Simulation summary

Calculations on the point defect Sb_{S} (site 1 of 6) in ordered Cd0.125Zn0.875S0.75Se0.25 (Cm) (1 in 12) with r²SCAN (remark: doubtful: the moment doesn't fit the electron count, so bands are partly filled on this k-mesh) yield a computed widest band gap in the vicinity of the Fermi level of 0.902 eV and a computed HOMO-LUMO energy gap ΔEHL of 0.000 eV.
Calculations on the (11-20) face of lutetium oxyselenide (P-3m1) (7.4 Å film) with HSE yield a computed minimum direct energy gap of 2.924 eV.